Si-H cleavage by NH2O⁻(aq) in SiH(SiH3)2-H (cluster model for Si), microsolvated by 3 extra waters, 1 mol/L etchant, associative route by ωB97M-V/SMD//B3LYP-D4 (remark: this method missed its lab check) → gas-phase electronic energy term in the Gibbs free energy barrier ΔG‡ at 25 °C -10.4 kJ mol⁻¹, implicit solvation term in ΔG‡ (25 °C) 29.6 kJ mol⁻¹, ZPE contribution to ΔG‡ at 25 °C -0.6 kJ mol⁻¹, thermal correction to ΔH‡ at 25 °C (ZPE not included) -0.1 kJ mol⁻¹, entropy correction (-TΔS) to the Gibbs activation energy at 25 °C 52.5 kJ mol⁻¹
the aqueous cleavage of the Sn-O bond of Sn(OH)3-OSn(OH)3 (a cluster model of SnO2) by acid hydrolysis with H3O⁺, 2 further explicit waters, etchant at 1 mol/L, hydrolysis by ωB97M-V/SMD//B3LYP-D4 (remark: this method missed its lab check; the metal has fewer neighbors than in many solids, so may react far more easily than its film; the metal may hold too few waters; ωB97M-V's barriers on metals are below measured ones; forms with a further bridge, which can be much lower, were left out) → gas-phase electronic energy term in the Gibbs free energy barrier ΔG‡ at 25 °C 80.4 kJ mol⁻¹, implicit solvation term in ΔG‡ (25 °C) -31.8 kJ mol⁻¹, ZPE contribution to ΔG‡ at 25 °C 2.2 kJ mol⁻¹, thermal correction to ΔH‡ at 25 °C (ZPE not included) -3.4 kJ mol⁻¹, entropy correction (-TΔS) to the Gibbs activation energy at 25 °C 7.5 kJ mol⁻¹
neutral hydrolysis of the Ti–N bond of Ti(OH)3-NHTi(OH)3 (a model cluster for the oxidized titanium nitride surface) in water, extra explicit H2O: 3, medium: pure water, reaction: hydrolysis by ωB97M-V/SMD//B3LYP-D4 (remark: this method missed its lab check; the metal has fewer neighbors than in many solids, so may react far more easily than its film; the metal may hold too few waters; ωB97M-V's barriers on metals are below measured ones; forms with a further bridge, which can be much lower, were left out) → gas-phase electronic energy term in the Gibbs free energy barrier ΔG‡ at 25 °C 16.3 kJ mol⁻¹, implicit solvation term in ΔG‡ (25 °C) 20.2 kJ mol⁻¹, ZPE contribution to ΔG‡ at 25 °C -14.6 kJ mol⁻¹, thermal correction to ΔH‡ at 25 °C (ZPE not included) 2.8 kJ mol⁻¹, entropy correction (-TΔS) to the Gibbs activation energy at 25 °C -6.1 kJ mol⁻¹
SiON wet-etch step in which OH⁻ cleaves the Si-N bond of the model cluster Si(OSiH3)2(NH2)-NHSiH3 in water, microsolvated by 3 extra waters, 1 mol/L etchant, associative route by ωB97M-V/SMD//B3LYP-D4 (remark: this method missed its lab check; probably overstates the barrier, as another protonated group would leave first; ωB97M-V's Si-N barriers are far below those from measured etch rates) → gas-phase electronic energy term in the Gibbs free energy barrier ΔG‡ at 25 °C 15.8 kJ mol⁻¹, implicit solvation term in ΔG‡ (25 °C) 44.3 kJ mol⁻¹, ZPE contribution to ΔG‡ at 25 °C -9.4 kJ mol⁻¹, thermal correction to ΔH‡ at 25 °C (ZPE not included) -5.3 kJ mol⁻¹, entropy correction (-TΔS) to the Gibbs activation energy at 25 °C 10.9 kJ mol⁻¹
water-induced Si–H bond rupture in Si(GeH3)F2–H, a cluster model for SiGe, in aqueous solution, associative pathway in pure water, 3 extra explicit H2O by ωB97M-V/SMD//B3LYP-D4 (remark: this method missed its lab check) → gas-phase electronic energy term in the Gibbs free energy barrier ΔG‡ at 25 °C 76.8 kJ mol⁻¹, implicit solvation term in ΔG‡ (25 °C) -48.0 kJ mol⁻¹, ZPE contribution to ΔG‡ at 25 °C -5.4 kJ mol⁻¹, thermal correction to ΔH‡ at 25 °C (ZPE not included) -0.5 kJ mol⁻¹, entropy correction (-TΔS) to the Gibbs activation energy at 25 °C 43.7 kJ mol⁻¹
Si-H bond cleavage in Si(GeH3)F2-H (a cluster model of SiGe) by F⁻ in aqueous solution, microsolvated by 3 extra waters, 1 mol/L etchant, associative route by ωB97M-V/SMD//B3LYP-D4 (remark: this method missed its lab check) → gas-phase electronic energy term in the Gibbs free energy barrier ΔG‡ at 25 °C 138.2 kJ mol⁻¹, implicit solvation term in ΔG‡ (25 °C) -54.3 kJ mol⁻¹, ZPE contribution to ΔG‡ at 25 °C -10.6 kJ mol⁻¹, thermal correction to ΔH‡ at 25 °C (ZPE not included) -6.9 kJ mol⁻¹, entropy correction (-TΔS) to the Gibbs activation energy at 25 °C 14.6 kJ mol⁻¹
aqueous cleavage of the Si-H bond of Si(SiH3)3-H (a cluster model of silicon) by acid hydrolysis with H3O⁺, microsolvated by 3 additional H2O, c(etchant) = 1 mol/L, direct path without an adduct by ωB97M-V/SMD//B3LYP-D4 (remark: this method missed its lab check; probably too high, as the hydronium must stay beside the bond) → gas-phase electronic energy term in the Gibbs free energy barrier ΔG‡ at 25 °C 71.7 kJ mol⁻¹, implicit solvation term in ΔG‡ (25 °C) 21.7 kJ mol⁻¹, ZPE contribution to ΔG‡ at 25 °C -6.3 kJ mol⁻¹, thermal correction to ΔH‡ at 25 °C (ZPE not included) 1.4 kJ mol⁻¹, entropy correction (-TΔS) to the Gibbs activation energy at 25 °C 48.7 kJ mol⁻¹
Ge-H bond breaking in GeH3-H (etch species: OH⁻, solvent: water), microsolvated by 3 extra waters, 1 mol/L etchant, associative route by ωB97M-V/SMD//B3LYP-D4 (remark: this method missed its lab check; rough, as its top isn't a saddle; ωB97M-V's barriers for Ge and SiGe are far above those from measured etch rates) → gas-phase electronic energy term in the Gibbs free energy barrier ΔG‡ at 25 °C 66.0 kJ mol⁻¹, implicit solvation term in ΔG‡ (25 °C) 8.2 kJ mol⁻¹, ZPE contribution to ΔG‡ at 25 °C 1.4 kJ mol⁻¹, thermal correction to ΔH‡ at 25 °C (ZPE not included) -0.9 kJ mol⁻¹, entropy correction (-TΔS) to the Gibbs activation energy at 25 °C 42.7 kJ mol⁻¹
Si-O bond breaking by H2O in the water-solvated Si(OH)3-OSi(OH)F2 cluster model of SiO2, associative pathway in pure water, 3 extra explicit H2O by ωB97M-V/SMD//B3LYP-D4 (remark: this method missed its lab check) → gas-phase electronic energy term in the Gibbs free energy barrier ΔG‡ at 25 °C 4.1 kJ mol⁻¹, implicit solvation term in ΔG‡ (25 °C) -11.0 kJ mol⁻¹, ZPE contribution to ΔG‡ at 25 °C 20.1 kJ mol⁻¹, thermal correction to ΔH‡ at 25 °C (ZPE not included) -8.0 kJ mol⁻¹, entropy correction (-TΔS) to the Gibbs activation energy at 25 °C 62.7 kJ mol⁻¹
aqueous GeCl3-OGeH3 + HF + H3O⁺ reaction (Ge–O cleavage, GeO2 cluster model), 1 M pre-complexed etchant, +3 explicit H2O, associative route by ωB97M-V/SMD//B3LYP-D4 (remark: this method missed its lab check) → gas-phase electronic energy term in the Gibbs free energy barrier ΔG‡ at 25 °C -17.4 kJ mol⁻¹, implicit solvation term in ΔG‡ (25 °C) -6.5 kJ mol⁻¹, ZPE contribution to ΔG‡ at 25 °C 10.8 kJ mol⁻¹, thermal correction to ΔH‡ at 25 °C (ZPE not included) -0.6 kJ mol⁻¹, entropy correction (-TΔS) to the Gibbs activation energy at 25 °C 61.0 kJ mol⁻¹
Si–C bond oxidation by H2SO5 in aqueous solution for the Si(OH)3-CH3 cluster model of low-k organosilicate glass, +3 explicit H2O, [preassociated etchant] = 1 M, stepwise oxidation by ωB97M-V/SMD//B3LYP-D4 (remark: this method missed its lab check; probably too high, as this functional overestimates saddles with a long O-O bond) → gas-phase electronic energy term in the Gibbs free energy barrier ΔG‡ at 25 °C 117.9 kJ mol⁻¹, implicit solvation term in ΔG‡ (25 °C) -21.0 kJ mol⁻¹, ZPE contribution to ΔG‡ at 25 °C 7.1 kJ mol⁻¹, thermal correction to ΔH‡ at 25 °C (ZPE not included) -4.9 kJ mol⁻¹, entropy correction (-TΔS) to the Gibbs activation energy at 25 °C 62.9 kJ mol⁻¹
aqueous oxidation of the Si-H bond of Si(SiH3)(NH2)(OH)-H (a cluster model of silicon with nitrogen) by HO2⁻, reactants plus 3 explicit H2O, etchant conc. 1 M, multistep oxidative route by ωB97M-V/SMD//B3LYP-D4 (remark: this method missed its lab check; probably overstates the barrier, as another protonated group would leave first; probably too high, as this functional overestimates saddles with a long O-O bond) → gas-phase electronic energy term in the Gibbs free energy barrier ΔG‡ at 25 °C 17.3 kJ mol⁻¹, implicit solvation term in ΔG‡ (25 °C) 44.3 kJ mol⁻¹, ZPE contribution to ΔG‡ at 25 °C -7.7 kJ mol⁻¹, thermal correction to ΔH‡ at 25 °C (ZPE not included) -2.7 kJ mol⁻¹, entropy correction (-TΔS) to the Gibbs activation energy at 25 °C 7.2 kJ mol⁻¹
the aqueous cleavage of the Si-O bond of Si(OH)3-OSiH3 (a cluster model of SiO2) by water (helped by HF), 3 further explicit waters, etchant at 1 mol/L, associative path by ωB97M-V/SMD//B3LYP-D4 (remark: this method missed its lab check) → gas-phase electronic energy term in the Gibbs free energy barrier ΔG‡ at 25 °C -16.3 kJ mol⁻¹, implicit solvation term in ΔG‡ (25 °C) 20.0 kJ mol⁻¹, ZPE contribution to ΔG‡ at 25 °C 19.3 kJ mol⁻¹, thermal correction to ΔH‡ at 25 °C (ZPE not included) -8.0 kJ mol⁻¹, entropy correction (-TΔS) to the Gibbs activation energy at 25 °C 71.9 kJ mol⁻¹
Si–Ge bond cleavage in SiH2(OH)-Ge(SiH3)3 (a cluster model of SiGe) by F⁻ in aqueous solution, microsolvated by 3 extra waters, 1 mol/L etchant, associative route by ωB97M-V/SMD//B3LYP-D4 (remark: this method missed its lab check; ωB97M-V's barriers for Ge and SiGe are far above those from measured etch rates) → gas-phase electronic energy term in the Gibbs free energy barrier ΔG‡ at 25 °C -123.0 kJ mol⁻¹, implicit solvation term in ΔG‡ (25 °C) 95.1 kJ mol⁻¹, ZPE contribution to ΔG‡ at 25 °C 11.8 kJ mol⁻¹, thermal correction to ΔH‡ at 25 °C (ZPE not included) -2.7 kJ mol⁻¹, entropy correction (-TΔS) to the Gibbs activation energy at 25 °C 62.7 kJ mol⁻¹
H3O⁺-assisted hydrolysis of Si(OH)2F–OSiH3 (a cluster mimicking SiO2) at the Si–O bond in water, microsolvated by 3 extra waters, 1 mol/L etchant, associative route by ωB97M-V/SMD//B3LYP-D4 (remark: this method missed its lab check; probably too high, as the hydronium must stay beside the bond) → gas-phase electronic energy term in the Gibbs free energy barrier ΔG‡ at 25 °C 98.7 kJ mol⁻¹, implicit solvation term in ΔG‡ (25 °C) -87.1 kJ mol⁻¹, ZPE contribution to ΔG‡ at 25 °C 9.5 kJ mol⁻¹, thermal correction to ΔH‡ at 25 °C (ZPE not included) -9.4 kJ mol⁻¹, entropy correction (-TΔS) to the Gibbs activation energy at 25 °C 74.0 kJ mol⁻¹
aqueous Ga–O cleavage reaction between NH2OH (reacting at its O site) and Ga(OH)2(H2O)-OGa(OH)2(H2O) (a molecular model of Ga2O3), 3 additional explicit H₂O, etchant at 1 mol L⁻¹, path starting with binding of the new group at the metal center by ωB97M-V/SMD//B3LYP-D4 (remark: this method missed its lab check; the metal has fewer neighbors than in many solids, so may react far more easily than its film; the metal may hold too few waters; ωB97M-V's barriers on metals are below measured ones; forms with a further bridge, which can be much lower, were left out) → gas-phase electronic energy term in the Gibbs free energy barrier ΔG‡ at 25 °C 70.9 kJ mol⁻¹, implicit solvation term in ΔG‡ (25 °C) -32.2 kJ mol⁻¹, ZPE contribution to ΔG‡ at 25 °C -8.6 kJ mol⁻¹, thermal correction to ΔH‡ at 25 °C (ZPE not included) -3.5 kJ mol⁻¹, entropy correction (-TΔS) to the Gibbs activation energy at 25 °C 8.0 kJ mol⁻¹
Si-F hydrolysis (aq., HF-assisted, Si(SiH3)3-F cluster for post-halogen-etch Si), microsolvated by 3 extra waters, 1 mol/L etchant, associative route by ωB97M-V/SMD//B3LYP-D4 (remark: this method missed its lab check) → gas-phase electronic energy term in the Gibbs free energy barrier ΔG‡ at 25 °C 47.9 kJ mol⁻¹, implicit solvation term in ΔG‡ (25 °C) -35.9 kJ mol⁻¹, ZPE contribution to ΔG‡ at 25 °C -0.6 kJ mol⁻¹, thermal correction to ΔH‡ at 25 °C (ZPE not included) -1.3 kJ mol⁻¹, entropy correction (-TΔS) to the Gibbs activation energy at 25 °C 58.1 kJ mol⁻¹
hydrolytic Si–O scission aided by H3PO4(aq) in the Si(CH3)(OH)2-OSi(OH)3 cluster representing a low-k SiCOH dielectric, microsolvated by 3 additional H2O, c(etchant) = 1 mol/L, direct path without an adduct by ωB97M-V/SMD//B3LYP-D4 (remark: this method missed its lab check) → gas-phase electronic energy term in the Gibbs free energy barrier ΔG‡ at 25 °C -56.1 kJ mol⁻¹, implicit solvation term in ΔG‡ (25 °C) 65.4 kJ mol⁻¹, ZPE contribution to ΔG‡ at 25 °C 11.4 kJ mol⁻¹, thermal correction to ΔH‡ at 25 °C (ZPE not included) -6.3 kJ mol⁻¹, entropy correction (-TΔS) to the Gibbs activation energy at 25 °C 71.4 kJ mol⁻¹
the aqueous cleavage of the Si-O bond of Si(OH)2F-OSiH3 (a cluster model of SiO2) by HF2⁻ with NH4⁺, 3 further explicit waters, etchant at 1 mol/L, its parts already together, associative path by ωB97M-V/SMD//B3LYP-D4 (remark: this method missed its lab check) → gas-phase electronic energy term in the Gibbs free energy barrier ΔG‡ at 25 °C -28.5 kJ mol⁻¹, implicit solvation term in ΔG‡ (25 °C) -4.8 kJ mol⁻¹, ZPE contribution to ΔG‡ at 25 °C 16.6 kJ mol⁻¹, thermal correction to ΔH‡ at 25 °C (ZPE not included) -4.1 kJ mol⁻¹, entropy correction (-TΔS) to the Gibbs activation energy at 25 °C 61.9 kJ mol⁻¹
aqueous cleavage of the Ge-Ge bond of GeH3-GeH3 (a cluster model of germanium) by water, extra explicit H2O: 3, medium: pure water, mechanism: direct with no adduct by ωB97M-V/SMD//B3LYP-D4 (remark: this method missed its lab check; rough, as its top isn't a saddle; ωB97M-V's barriers for Ge and SiGe are far above those from measured etch rates) → gas-phase electronic energy term in the Gibbs free energy barrier ΔG‡ at 25 °C 260.8 kJ mol⁻¹, implicit solvation term in ΔG‡ (25 °C) -122.8 kJ mol⁻¹, ZPE contribution to ΔG‡ at 25 °C -4.9 kJ mol⁻¹, thermal correction to ΔH‡ at 25 °C (ZPE not included) 3.5 kJ mol⁻¹, entropy correction (-TΔS) to the Gibbs activation energy at 25 °C 29.3 kJ mol⁻¹
Si–Si bond rupture in aqueous medium with OH⁻ as the etching species (silicon represented by the cluster Si(OH)3–SiH2OH), microsolvated by 3 extra waters, 1 mol/L etchant, associative route by ωB97M-V/SMD//B3LYP-D4 (remark: this method missed its lab check) → gas-phase electronic energy term in the Gibbs free energy barrier ΔG‡ at 25 °C 35.8 kJ mol⁻¹, implicit solvation term in ΔG‡ (25 °C) 9.5 kJ mol⁻¹, ZPE contribution to ΔG‡ at 25 °C -3.4 kJ mol⁻¹, thermal correction to ΔH‡ at 25 °C (ZPE not included) -2.1 kJ mol⁻¹, entropy correction (-TΔS) to the Gibbs activation energy at 25 °C 5.4 kJ mol⁻¹
the aqueous cleavage of the Si-O bond of Si(OPO(OH)2)(OSiH3)2-OSiH3 (a cluster model of SiO2) by HF, 3 further explicit waters, etchant at 1 mol/L, associative path by ωB97M-V/SMD//B3LYP-D4 (remark: this method missed its lab check) → gas-phase electronic energy term in the Gibbs free energy barrier ΔG‡ at 25 °C -7.9 kJ mol⁻¹, implicit solvation term in ΔG‡ (25 °C) 26.7 kJ mol⁻¹, ZPE contribution to ΔG‡ at 25 °C 5.0 kJ mol⁻¹, thermal correction to ΔH‡ at 25 °C (ZPE not included) -7.0 kJ mol⁻¹, entropy correction (-TΔS) to the Gibbs activation energy at 25 °C 17.2 kJ mol⁻¹
SiO2 etching by aqueous HF2⁻ plus NH4⁺ (cluster Si(OH)F2-OSiH3, Si-O bond broken), 1 M pre-complexed etchant, +3 explicit H2O, associative route by ωB97M-V/SMD//B3LYP-D4 (remark: this method missed its lab check) → gas-phase electronic energy term in the Gibbs free energy barrier ΔG‡ at 25 °C 88.3 kJ mol⁻¹, implicit solvation term in ΔG‡ (25 °C) -56.2 kJ mol⁻¹, ZPE contribution to ΔG‡ at 25 °C 0.3 kJ mol⁻¹, thermal correction to ΔH‡ at 25 °C (ZPE not included) -3.3 kJ mol⁻¹, entropy correction (-TΔS) to the Gibbs activation energy at 25 °C 9.1 kJ mol⁻¹
Si-Ge bond breaking by H2O in the water-solvated SiH(GeH3)F-GeH3 cluster model of SiGe, associative pathway in pure water, 3 extra explicit H2O by ωB97M-V/SMD//B3LYP-D4 (remark: this method missed its lab check; ωB97M-V's barriers for Ge and SiGe are far above those from measured etch rates) → gas-phase electronic energy term in the Gibbs free energy barrier ΔG‡ at 25 °C 95.2 kJ mol⁻¹, implicit solvation term in ΔG‡ (25 °C) -65.5 kJ mol⁻¹, ZPE contribution to ΔG‡ at 25 °C 0.2 kJ mol⁻¹, thermal correction to ΔH‡ at 25 °C (ZPE not included) 0.2 kJ mol⁻¹, entropy correction (-TΔS) to the Gibbs activation energy at 25 °C 42.0 kJ mol⁻¹